LDA predicts that 1L CuInP₂Se₆ (CuInP₂S₆ prototype) (unpolarized state clamped to the polar lattice, +4% equibiaxial strain) (remark: not checked against measurements) has an energy difference from the polar phase of 128.87 meV per 10-atom cell.